Computed values

formula & space group & case & theory & result \\
\hline
Mn5Si3 & P63/mcm & Sb substituting for Si, 8.33% Sb & PBEsol+DMFT & maximum long-time d-shell magnetic moment in the paramagnetic phase 1.955 μ_B; largest instantaneous d-shell magnetic moment 2.659 μ_B \\
V2MoSi & Ama2 & (110) surface, 9.6 Å film & OFR2 & DOS near EF (about ±0.2 eV) 0.933 states/eV per atom \\
Cr3W3B8 & P-1 & - & PBEsol & theoretical electronic band gap 0.00 eV \\
SrCa2Zn2Ga2 & R-3m & neutral vacancy on the Zn sublattice, 28-atom host supercell & HSE06 & DOS near EF (about ±0.4 eV) 0.312 states/eV per atom \\